Computed values

- Ca3Mg4(101) surface (I4/mmm), 7.4 Å thin film: PBEsol DOS near E_F (about ±0.2 eV) 1.035 states/eV per atom